Simulation summary

low-density a-InGaZnO₄ (ρ = 5.24 g/cm³), O atom (neighbours Zn at 1.94 Å (which has 4 O), Ga at 1.95 Å (5 O), Zn at 2.04 Å (4 O), In at 2.17 Å (5 O)), defect-free, melt-quenched sample 2, broadened by 1 eV, energy scale aligned to the experimental peak of ZnO / LAK with a full core hole on r2SCAN geometries (remark: such values missed their lab check; a learned potential made the glass) / O K-edge onset energy (σ = 0.25 Mb) 532.23 eV / O K-edge XAS centroid (528–548 eV) 538.66 eV / energy of the 1st of 2 peaks in the oxygen K-edge X-ray absorption spectrum 534.7 eV / E_peak (O K-edge XAS, 2nd of 2 peaks) 538.1 eV